DFT results

Formula	Symmetry	Method	Formation energy per atom [eV atom⁻¹]
orthorhombic BaAlBi2	Cmcm	r²SCAN+rVV10	-0.54
LaMn2AmO6	Pmc21	r²SCAN+U	-2.86